{"compound": "O vacancy with 2 N in place of 2 O beside it near the interface of orthorhombic HfO2(100) on amorphous SiO2", "system": "at a depth of 0.7 Å in orthorhombic HfO2, measured from interface 1", "method": "HISS", "remark": "one site in one model; involves a charge at which two N have bonded as N2 or its anion; the defect moves or rebonds away from this site; includes a wider rearrangement of the stack; its depth differs with its charge; the same calculation in HSE06 missed its lab check", "trap energy above the o-HfO2 valence band maximum, +6/+4 transition [eV]": 1.93}